amorphous InGaZnO4 with a low mass density of 5.24 g cm⁻³, O atom (bonded to 2 In and 1 Ga; to 3 In and 1 Ga without the defect; 2.87 Å from the defect) at an O vacancy holding one H (charge -1; as H on metal; the missing O was bonded to 2 In and 1 Ga; nearest metals In at 1.6 Å, In at 2.0 Å, In at 2.9 Å, In at 3.5 Å and Ga at 3.5 Å)
functional: LAK on r2SCAN geometries
remark: such values missed their lab check; a learned potential made the glass; metals trap two of the electrons, and in HSE06 such forms are almost never as stable as charge +1
C_Q (e²qQ/h) of ¹⁷O: 4.08 MHz